Calculated properties

compound & space group & functional & remark & energy of mixing from Mg3SeTe2 and Mg3STe2 in the Immm structure [meV/atom] \\
\hline
Mg6SeSTe4 & C2/m, monoclinic & revPBE & doubtful: the cell and its end members may not have kept one structure & 0.668 \\